{"formula": "triclinic F5 O2 Pb2 V1", "sg": "P-1, triclinic", "xc": "r2SCAN shifted to the HSE06 gap", "index of refraction at 52° to the b-axis for a wavelength of 589 nm": 1.88, "refractive index at 589 nm at 32° to the c axis": 1.98, "index of refraction at 589 nm along a principal axis tilted 21° from a": 2.14}
{"formula": "triclinic Ag9 Ge2 N1 O11", "sg": "P1, triclinic", "xc": "r2SCAN shifted to the HSE06 gap", "refractive index at 589 nm at 30° to the c axis": 2.32, "index of refraction at 32° to the b-axis for a wavelength of 589 nm": 2.39, "index of refraction at 589 nm along a principal axis tilted 32° from a": 2.51}